| crystal | symmetry | method | remark | total magnetic moment per atom [μB per atom] |
|---|---|---|---|---|
| La2FeGa6 | Fm-3m | DFT-r2SCAN | - | 0.3 |
| HoO₂Rb | R3̄m, No. 166 | DFT-PBE | 4f moments left out | 0.0 |
| La₂O₂Sb | Ibam, No. 72 | DFT-PBE | - | 0.0 |
| As₃Sc₄Zr₃ | P6₃mc, No. 186 | DFT-PBE | - | 0.0 |
| Cd₂Mn₃O₈ | C2/m, No. 12 | r2SCAN+rVV10 | - | 0.0 |
| SrO | R3m | DFT-r2SCAN | - | 0.0 |
| Hf₂Ir₃LuSn₃ | Imm2, No. 44 | DFT-r2SCAN | - | 0.0 |
| Cl₆CoCs₂Li | R3̄m, No. 166 | r2SCAN+rVV10 | - | 0.0 |
| BrClV | Pbcm, No. 57 | r2SCAN+U+rVV10 | - | 0.0 |
| CrGe | C2/m, No. 12 | DFT-r2SCAN | - | 0.0 |
| CaZn(CO3)2 | R32 | DFT-r2SCAN | - | 0.0 |
| P₄TaV₃ | P3̄m1, No. 164 | DFT-r2SCAN | - | 0.0 |
| Eu2ScTaN4 | P2/m | DFT-r2SCAN | - | 0.0 |
| ClInO | R3̄m, No. 166 | HSEsol | - | 0.0 |
| YbNi4As2 | P42/mnm | DFT-r2SCAN | - | 0.0 |
| CrO₄Y | I4₁/amd, No. 141 | PBE+U | - | 0.2 |